Calculated properties

Ge2BiSbTe5 (Cm) by DFT-PBEsol (remark: doubtful: the cell and its end members may not have kept one structure) -> Ge2Bi2Te5–Ge2Sb2Te5 mixing energy (Cm endmembers as reference) 2.264 meV per atom